C6H6CuN8O4 (space group P21/c) was studied in r2SCAN+rVV10, where its nearest neighbours (C–H) equals 1.09 Å, its nearest neighbours (C–O) equals 1.23 Å, its nearest neighbours (N–N) equals 1.29 Å, its nearest neighbours (C–N) equals 1.32 Å and its nearest neighbours (Cu–O) equals 1.94 Å.

Within r²SCAN, RhFeV2 (space group P4/mmm) is found to have a shear modulus of 81.1 GPa, a Young's modulus of 209 GPa, a Poisson ratio of 0.29, a density of 8.19 g/cm³, a hydrostatic bulk modulus of 164 GPa and a universal anisotropy index of 0.51.